Computed values

| crystal | space group | theory | result |
|---|---|---|---|
| ZrV intermetallic | P4/nmm, no. 129 | r2SCAN meta-GGA | absolute value of the nuclear quadrupole coupling constant of vanadium 1.53 MHz; highest NQR transition frequency for V 0.327 MHz |
| NaCoFeF6 | P-31c | r2SCAN+U | absolute value of the nuclear quadrupole coupling constant of cobalt 96.1 MHz; highest NQR transition frequency for Co 20.6 MHz; principal EFG component Vzz at the Fe site 2.19 ×10²¹ V/m²; iron electric field gradient (EFG) asymmetry parameter 0.00; principal EFG component Vzz at the F site -6.30 ×10²¹ V/m²; fluorine electric field gradient (EFG) asymmetry parameter 0.64 |
| CsNBr | P-3m1, no. 164 | r2SCAN+rVV10 | absolute value of the nuclear quadrupole coupling constant of nitrogen 5.64 MHz; highest NQR transition frequency for N 4.23 MHz; principal EFG component Vzz at the Br site 0.54 ×10²¹ V/m²; bromine electric field gradient (EFG) asymmetry parameter 0.00; absolute value of the nuclear quadrupole coupling constant of bromine 4.01 MHz; highest NQR transition frequency for Br 2.01 MHz |
| Rb2MnSbF6 | I4/mmm, no. 139 | r2SCAN+U | absolute value of the nuclear quadrupole coupling constant of manganese 43.0 MHz; highest NQR transition frequency for Mn 12.9 MHz; principal EFG component Vzz at the Sb site -75.8 ×10²¹ V/m²; antimony electric field gradient (EFG) asymmetry parameter 0.00; absolute value of the nuclear quadrupole coupling constant of antimony 995 MHz; highest NQR transition frequency for Sb 299 MHz |
| Ta4Ru intermetallic | I4/m, no. 87 | r2SCAN meta-GGA | absolute value of the nuclear quadrupole coupling constant of ruthenium 63.3 MHz; highest NQR transition frequency for Ru 19.0 MHz |
| thallium yttrium hafnium sulfide Tl3Y3HfS8 | R-3m, no. 166 | r2SCAN+rVV10 | absolute value of the nuclear quadrupole coupling constant of hafnium 66.1 MHz; highest NQR transition frequency for Hf 14.2 MHz |
| potassium lanthanum bismuth sulfide K2LaBiS4 | P2/m, no. 10 | r2SCAN+rVV10 | absolute value of the nuclear quadrupole coupling constant of bismuth 32.5 MHz; highest NQR transition frequency for Bi 5.23 MHz |
| Zr2Ti5Co2Pd | P4/mbm | r2SCAN meta-GGA | absolute value of the nuclear quadrupole coupling constant of cobalt 84.3 MHz; highest NQR transition frequency for Co 18.0 MHz; principal EFG component Vzz at the Pd site 2.95 ×10²¹ V/m²; palladium electric field gradient (EFG) asymmetry parameter 0.00; absolute value of the nuclear quadrupole coupling constant of palladium 47.2 MHz; highest NQR transition frequency for Pd 14.1 MHz |
| CuAuGa2Te4 | I-42m | r2SCAN+rVV10 | absolute value of the nuclear quadrupole coupling constant of gallium 3.77 MHz; highest NQR transition frequency for Ga 1.89 MHz; principal EFG component Vzz at the Te site -27.3 ×10²¹ V/m²; tellurium electric field gradient (EFG) asymmetry parameter 0.73 |
| MgAu4Al intermetallic | C2/m, no. 12 | r2SCAN meta-GGA | absolute value of the nuclear quadrupole coupling constant of aluminum 3.31 MHz; highest NQR transition frequency for Al 0.880 MHz |
| lanthanum palladium scandium telluride LaPdScTe3 | P21/m, no. 11 | r2SCAN+rVV10 | absolute value of the nuclear quadrupole coupling constant of scandium 4.06 MHz; highest NQR transition frequency for Sc 0.827 MHz |
| scandium zirconium niobium nitride Sc2Zr3NbN6 | C2/m, no. 12 | r2SCAN meta-GGA | absolute value of the nuclear quadrupole coupling constant of niobium 7.32 MHz; highest NQR transition frequency for Nb 1.17 MHz |
| C29H32N4O4 | I-4, no. 82 | r2SCAN+rVV10 | absolute value of the nuclear quadrupole coupling constant of nitrogen 4.29 MHz; highest NQR transition frequency for N 3.50 MHz |
| LaRuP | P213 | r2SCAN meta-GGA | absolute value of the nuclear quadrupole coupling constant of ruthenium 120 MHz; highest NQR transition frequency for Ru 35.9 MHz; principal EFG component Vzz at the P site 2.78 ×10²¹ V/m²; phosphorus electric field gradient (EFG) asymmetry parameter 0.00 |
| Y5AlBi2 | Pbam | r2SCAN+rVV10 | absolute value of the nuclear quadrupole coupling constant of bismuth 66.2 MHz; highest NQR transition frequency for Bi 11.0 MHz |
| CaMg4 intermetallic | I4/m, no. 87 | r2SCAN meta-GGA | absolute value of the nuclear quadrupole coupling constant of magnesium 0.903 MHz; highest NQR transition frequency for Mg 0.247 MHz |
| chromium manganese copper nitride CrMn2CuN | P-4m2, no. 115 | r2SCAN meta-GGA | absolute value of the nuclear quadrupole coupling constant of manganese 66.7 MHz; highest NQR transition frequency for Mn 20.0 MHz; principal EFG component Vzz at the Cu site -0.28 ×10²¹ V/m²; copper electric field gradient (EFG) asymmetry parameter 0.00; absolute value of the nuclear quadrupole coupling constant of copper 1.48 MHz; highest NQR transition frequency for Cu 0.741 MHz |
| La2Ru2In3 intermetallic | P-1, no. 2 | r2SCAN meta-GGA | absolute value of the nuclear quadrupole coupling constant of ruthenium 170 MHz; highest NQR transition frequency for Ru 50.7 MHz |
| Ba2Pd3Cu intermetallic | R-3m, no. 166 | r2SCAN meta-GGA | absolute value of the nuclear quadrupole coupling constant of palladium 209 MHz; highest NQR transition frequency for Pd 59.4 MHz; principal EFG component Vzz at the Cu site -5.73 ×10²¹ V/m²; copper electric field gradient (EFG) asymmetry parameter 0.00; absolute value of the nuclear quadrupole coupling constant of copper 30.5 MHz; highest NQR transition frequency for Cu 15.2 MHz |
| ZrCu2Zn3 | P6/mmm | r2SCAN meta-GGA | absolute value of the nuclear quadrupole coupling constant of copper 16.1 MHz; highest NQR transition frequency for Cu 8.03 MHz; principal EFG component Vzz at the Zn site -2.55 ×10²¹ V/m²; zinc electric field gradient (EFG) asymmetry parameter 0.95; absolute value of the nuclear quadrupole coupling constant of zinc 7.53 MHz; highest NQR transition frequency for Zn 2.01 MHz |
| ScPdGa2 intermetallic | Pnma, no. 62 | r2SCAN meta-GGA | absolute value of the nuclear quadrupole coupling constant of palladium 54.9 MHz; highest NQR transition frequency for Pd 15.8 MHz |
| BaB2O4 | Pbcn, no. 60 | r2SCAN meta-GGA | absolute value of the nuclear quadrupole coupling constant of boron 2.47 MHz; highest NQR transition frequency for B 1.29 MHz |
| K2MnCrCl6 | I4/m | r2SCAN+U+rVV10 | absolute value of the nuclear quadrupole coupling constant of manganese 21.6 MHz; highest NQR transition frequency for Mn 6.47 MHz; principal EFG component Vzz at the Cr site -6.15 ×10²¹ V/m²; chromium electric field gradient (EFG) asymmetry parameter 0.00; absolute value of the nuclear quadrupole coupling constant of chromium 22.3 MHz; highest NQR transition frequency for Cr 11.2 MHz |
| potassium cerium copper selenide K2CeCu2Se4 | C2/m, no. 12 | r2SCAN+rVV10 | absolute value of the nuclear quadrupole coupling constant of copper 6.30 MHz; highest NQR transition frequency for Cu 3.52 MHz |